* Ga3AlSb2As2 in Pmm2: PBEsol average volume per atom 25.6 Å^3/atom
* tetragonal NbAlN2 in I41/amd, tetragonal: PET-OMat-S (machine-learned potential) average volume per atom 9.9 Å^3/atom
* Ti3C2N in I4/mmm: optB86b-vdW average volume per atom 9.9 Å^3/atom
* rhombohedral InAlN2 in R-3m, rhombohedral, at 3 GPa: r2SCAN average volume per atom 10.3 Å^3/atom
* hexagonal Mo4ZnAlC2 in P-6m2, hexagonal: SOGGA11 average volume per atom 13.5 Å^3/atom
* tetragonal CuAgIn2S4 in I-4, tetragonal: LDA average volume per atom 21.5 Å^3/atom
* monoclinic NiTe5 in P2/m, monoclinic: r2SCAN average volume per atom 28.9 Å^3/atom
* tetragonal YZr2N3 in I4/mmm, tetragonal, +1% (001) biaxial strain: PBEsol average volume per atom 12.7 Å^3/atom